First-principles data

SnCdAg2Te3Se (Cm) by DFT (PBEsol) -> energy of formation -0.18 eV per atom
Ti2Co4Al3 (P-3m1) by r2SCAN meta-GGA -> density of states within about 0.4 eV of the Fermi level 0.408 states/eV per atom, spin polarisation near the Fermi level 30.36 %, largest spin moment on one atom 1.297 μB
Al9TaTi2 (Fmmm), neutral hydrogen interstitial defect (H_i), 36-atom cell, from the pure elements by r2SCAN meta-GGA -> defect formation energy 0.21 eV
CdCaK2Sb2 (P-4m2), substitutional tin on the antimony site (Sn_Sb), 1 in 8 by B3PW91 -> net spin moment of the cell 1 μB, largest spin moment on one atom 0.305 μB